Formula & Symmetry & Method & Ga 4p electron count per atom (filled states) & Centroid of the occupied Ga 4p PDOS (EF = 0) [eV] \\
\hline
Cu4Au5Ga & #123 & r2SCAN & 2.4 & -4.67 \\